Calculated properties

wurtzite AlN in P63mc, Mg on Al's site next to Ti on Al's site, charge -1, spin 1/2, about Cs symmetry, nucleus: Mg with 4 N at 2.01 to 2.07 Å, part of the defect, 3.0 Å from the atom with the most spin by DD-PBE0 on HSE06 geometries (remark: the isotropic part lacks core polarization) => ²⁵Mg isotropic hyperfine coupling constant 0.23 MHz, ²⁵Mg axial hyperfine parameter b (A∥ = a + 2b) -0.17 MHz
TiC in Fm$\bar{3}$m, #225, indium diffusion via vacancies, substitutional on the C site, paired with V_C by r²SCAN (remark: not checked against measurements; activation energies built on it missed their lab check) => E$_m$ (3D) 3.12 eV, highest transition-state energy among the impurity hops, referenced to the ground-state impurity–vacancy complex 1.73 eV
adsorbate-free Ir (111) facet, surface Ir atom (bonded to H and 9 Ir, and to Al of the adsorbate; 0.1 Å above the adsorbate-free surface's top heavy atom) beside the adsorbed product of the step AlHMe2 → AlMe2* + H*, surface coverage 0.98 nm⁻² by r2SCAN on r2SCAN+rVV10 geometries (remark: the product may have lower forms) => ground-state Bader charge of Ir -0.48 e, atoms-in-molecules (AIM) charge on Ir with the core vacancy present and its charge counted -0.57 e
Si/Ti-terminated Ti$_5$Si$_3$(0001) with one Ti atom 0.2 Å below the surface replaced by Sb by rev-vdW-DF2 (remark: not fully relaxed) => vertical offset of Sb above the highest atoms of the clean substrate -0.03 Å, off-center displacement of Sb 0.28 Å, nearest Sb–Si separation 2.82 Å, nearest Sb–Ti separation 2.85 Å, net charge on antimony (Bader partitioning) -0.53 e, maximum displacement of the host atoms 0.39 Å
amorphous Ga-Zn-O with Ga:Zn = 1:2, mean spectrum of 8 random O atoms, undefected host, quenched structure no. 5, broadening width 1 eV, energies corrected to reproduce the experimental peak in ZnO by r2SCAN with a full core hole (remark: not checked against measurements; a learned potential made the glass) => O K-edge peak absorption cross section (single peak) 1.15 Mb
MoSi$_2$ in I4/mmm, #139, point defect Hf$_\text{Mo}$ by optB86b-vdW on r2SCAN geometries (remark: not checked against measurements; may not be converged with the cell's size) => solution energy of Hf relative to bulk Hf and bulk Mo 0.99 eV
bulk NiF2 in P42/mnm, etch reaction NiF2(s) + NH3(g) → NiF2(NH3)(g) by HSE06-D3(BJ)//r2SCAN+rVV10 (remark: only r2SCAN+rVV10 has a lab check's verdict) => energy of the overall reaction per atom removed 1.98 eV
reaction CoCp(CO)2* → Co(cyclo[CCHCHCHCH])(CO)2* + H* on Si-terminated CoSi2(111) precovered with 2.7 N(CH3)2 per nm², 1.49 nm² surface supercell by harmonic transition-state theory on RPBE//rev-vdW-DF2 (remark: may be too fast, as any rise to the separated fragments isn't counted; the reactant is unbound in this method, so this means little) => log₁₀ of the forward rate constant k$_f$ (s⁻¹) at 200 °C -0.2, log₁₀ of the forward rate constant k$_f$ (s⁻¹) at 300 °C 2.0, log₁₀ of the forward rate constant k$_f$ (s⁻¹) at 400 °C 3.6